DFT-HSE06 run on near-interface H interstitial in Al2O3/Ge(001), lower Ge(001)/Al2O3 interface 2, 6.8 Å into the Ge, charge +1 bonded to 2 Ge, charge -1 bonded to 1 Ge (remark: one site in one model; not converged with the cell's size; this method missed its lab check) finished: effective correlation energy U (charge 0) = -0.16 eV
TASK run on W on Si's site near the interface of Si4O5N2 on Si(001), 1.4 Å into the amorphous Si4O5N2 from interface 2, at a site bonded to 1 N + 3 O (remark: one site in one model; includes a wider rearrangement of the stack; the same calculation in HSE06 missed its lab check) finished: effective correlation energy U (charge +1) = 1.27 eV
TASK run on near-interface H interstitial at coherently strained Al0.5Ga0.5N on GaN(0001), 2.7 Å from interface 1 on the GaN side, Ga-polar GaN(0001)/Al0.5Ga0.5N, bound to 1 N in the +1 charge state and 3 Ga in the -1 state (remark: one site in one model; its depth differs with its charge; the same calculation in HSE06 missed its lab check) finished: effective correlation energy U (charge 0) = -1.97 eV
DFT-HSE06 run on C vacancy near the interface of a SiO2 layer on 4H-SiC(1-100), 4-fold Si-coordinated site in 4H-SiC, 2.1 Å away from interface 2 (remark: one site in one model; the defect moves or rebonds away from this site; this method missed its lab check) finished: effective correlation energy U (charge +1) = 0.55 eV, effective correlation energy U (charge 0) = 0.41 eV
DFT-HSE06 run on a Si vacancy near the interface of HfSiO4 on Si(001), 8.6 Å into the Si from interface 1, the upper (001) face of Si against HfSiO4, at a site bonded to 4 Si (remark: one site in one model; a nearby site is lower; a lower state of another sort isn't counted; this method missed its lab check) finished: effective correlation energy U (charge +1) = 0.34 eV
HISS run on gallium vacancy near the interface of SiO2 with the two polar faces of Al0.25Ga0.75N, 1.2 Å deep in Al0.25Ga0.75N from interface 2, the N-polar (000-1) face of Al0.25Ga0.75N in contact with SiO2, 4-fold N coordinated (remark: one site in one model; the defect moves or rebonds away from this site; not converged with the cell's size; an unsure charge correction; the same calculation in HSE06 missed its lab check) finished: effective correlation energy U (charge -2) = 0.40 eV
TASK run on W vacancy near the interface of amorphous HfO2 on monolayer WS2, 3.1 Å from interface 2 on the monolayer WS2 side, 6-fold S-coordinated site (remark: one site in one model; the carrier is trapped on other atoms nearby; not converged with the cell's size; the same calculation in HSE06 missed its lab check) finished: effective correlation energy U (charge +1) = -0.55 eV, effective correlation energy U (charge 0) = 0.58 eV, effective correlation energy U (charge -3) = 0.62 eV
DFT-r2SCAN run on substitutional Si on an Hf site near the amorphous HfO2/amorphous SiO2 interface, layer: amorphous HfO2, distance from interface 2: 0.3 Å, bonded atoms: 7 O (remark: one site in one model; not converged with the cell's size; the same calculation in HSE06 missed its lab check) finished: effective correlation energy U (charge 0) = 4.54 eV, effective correlation energy U (charge -1) = -0.57 eV
HSE06 (relaxed in HSE06) run on O interstitial in an amorphous In-Ga mixed oxide (In:Ga = 1:1 by moles of metal), site whose q = 0 relaxed structure is a peroxide, cation distances 2.00 Å (Ga) and 2.16 Å (In) for one O, 2.22, 2.34 and 2.53 Å (all In) for the other (remark: a learned potential made the glass; not checked against measurements, and a related check on crystals missed; one site in one model; includes a lasting rearrangement of the glass) finished: effective correlation energy U = -1.16 eV
DFT-HSE06 run on vacant N site near the boundary between Al2SiO5 and GaN(0001), 3.5 Å into GaN from interface 2, N-polarity (000-1) face of GaN touching Al2SiO5, 4 bonds to Ga (remark: one site in one model; this method missed its lab check) finished: effective correlation energy U (charge 0) = -0.29 eV
DFT-HSE06 run on extra O atom at an interstitial site near the amorphous HfO2/amorphous InGa3Zn2O8 interface, 1.0 Å into amorphous InGa3Zn2O8 from interface 2, bonded to 1 Hf + 1 In + 2 O at charge +2 and to 2 Hf + 1 In at charge -2 (remark: one site in one model; the defect moves or rebonds away from this site; this method missed its lab check) finished: effective correlation energy U (charge 0) = 1.81 eV
HSE06 (relaxed in HSE06) run on O interstitial in amorphous In-Ga-Zn-O (In:Ga:Zn = 1:1:4), site hosting a peroxo group at defect charge 0, one O having Zn and In neighbors at 2.00 and 2.20 Å respectively, its partner two Zn at 1.97 and 1.99 Å (remark: a learned potential made the glass; not checked against measurements, and a related check on crystals missed; one site in one model; includes a lasting rearrangement of the glass; a lower form of another sort isn't counted) finished: effective correlation energy U = -0.67 eV
HISS run on extra O atom at an interstitial site near the amorphous SiO2/amorphous InGaZnO4 interface, 4.7 Å inside amorphous InGaZnO4 from interface 1, coordinated by 1 In, 1 O and 1 Zn in the +2 charge state and by 1 Ga, 1 In and 1 Zn in the -2 state (remark: one site in one model; not converged with the cell's size; its depth differs with its charge; the same calculation in HSE06 missed its lab check) finished: effective correlation energy U (charge +1) = -0.05 eV, effective correlation energy U (charge 0) = 1.58 eV
DFT-r2SCAN run on interstitial C near the interface of amorphous HfO2 on amorphous InGaZn4O7, 1.1 Å into the amorphous InGaZn4O7 from interface 2, bonded to 3 O at charge +4, bonded to 1 In + 2 O at charge 0 (remark: one site in one model; not converged with the cell's size; an unsure charge correction; its depth differs with its charge; the same calculation in HSE06 missed its lab check) finished: effective correlation energy U (charge +3) = -2.12 eV
TASK run on near-interface Ge vacancy in SiO2/Si0.5Ge0.5(001) (Si0.5Ge0.5 pseudomorphic to Si), 3.7 Å into Si0.5Ge0.5 from interface 1, local environment 1 Ge + 3 Si (remark: one site in one model; the same calculation in HSE06 missed its lab check) finished: effective correlation energy U (charge -1) = 0.15 eV
HISS run on interstitial O near the interface of SiO2 on Si(001) (model 3), 0.1 Å into the Si from interface 1, bonded to 2 Si at charge 0, bonded to 2 Si at charge -2 (remark: one site in one model; its rebonding leaves an atom further out short of a bond; the same calculation in HSE06 missed its lab check) finished: effective correlation energy U (charge -1) = -2.79 eV
DFT-r2SCAN run on extra O atom at an interstitial site near the amorphous HfO2/amorphous In2O3 interface, depth 2.9 Å in amorphous In2O3 measured from interface 2, bonds to 1 Hf and 2 In in the +1 charge state and to 4 In in the -2 state (remark: one site in one model; the defect moves or rebonds away from this site; not converged with the cell's size; its depth differs with its charge; the same calculation in HSE06 missed its lab check) finished: effective correlation energy U (charge -1) = -0.96 eV
HISS run on extra O atom at an interstitial site near the amorphous HfO2/amorphous InGaZnO4 interface, 5.5 Å deep in the a-HfO2 layer measured from interface 2, with bonds to 2 Hf and 1 O when charged +2, and to 3 Hf when charged -2 (remark: one site in one model; the defect moves or rebonds away from this site; not converged with the cell's size; its depth differs with its charge; the same calculation in HSE06 missed its lab check) finished: effective correlation energy U (charge -1) = -0.37 eV
TASK run on interstitial O near the interface of amorphous HfO2 on monolayer MoS2, 0.1 Å into the monolayer MoS2 from interface 2, bonded to 3 Hf at charge +2, bonded to 3 Hf at charge -2 (remark: one site in one model; includes a wider rearrangement of the stack; the defect moves or rebonds away from this site; the same calculation in HSE06 missed its lab check) finished: effective correlation energy U (charge +1) = -0.84 eV
TASK run on extra O atom at an interstitial site near the amorphous Al2O3/amorphous In3GaZn2O8 interface, 2.6 Å deep in a-In3GaZn2O8 from interface 2, 1 O + 1 Zn bonded in charge state +1, 1 Ga + 1 In + 1 Zn bonded in charge state -2 (remark: one site in one model; not converged with the cell's size; its depth differs with its charge; the same calculation in HSE06 missed its lab check) finished: effective correlation energy U (charge 0) = 0.70 eV
DFT-HSE06 run on near-interfacial O vacancy in the Al2O3/In0.5Ga0.5As(001) heterostructure (As-terminated substrate), 3.6 Å into the amorphous Al2O3 from interface 2, the lower As-terminated (001) face of In0.5Ga0.5As against Al2O3, at a site bonded to 3 Al (remark: one site in one model; includes a wider rearrangement of the stack; not converged with the cell's size; a lower structure may be missing; this method missed its lab check) finished: effective correlation energy U (charge +1) = -1.49 eV
HISS run on gallium vacancy near the interface of Si3N4 with the two polar faces of Al0.25Ga0.75N, Al0.25Ga0.75N side of interface 1 (metal face (0001), against Si3N4), 5.8 Å deep, coordinated by 4 N (remark: one site in one model; a broken-symmetry spin state; the same calculation in HSE06 missed its lab check) finished: effective correlation energy U (charge 0) = 0.18 eV
DFT-r2SCAN run on N at the O site near the Al0.25Ga0.75N(0001) interface with Al2O3 on top, interface 2, Al0.25Ga0.75N (000-1) (N face)/amorphous Al2O3, d = 1.1 Å into the Al2O3, site bonded to 3 Al atoms (remark: one site in one model; the same calculation in HSE06 missed its lab check) finished: effective correlation energy U (charge 0) = 1.47 eV
TASK run on an In vacancy near the interface of pseudomorphic In0.5Ga0.5As on InP(001), 0.8 Å into the InP from interface 1, at a site bonded to 2 As + 2 P (remark: one site in one model; the defect moves or rebonds away from this site; not converged with the cell's size; a broken-symmetry spin state; the same calculation in HSE06 missed its lab check) finished: effective correlation energy U (charge 0) = -0.38 eV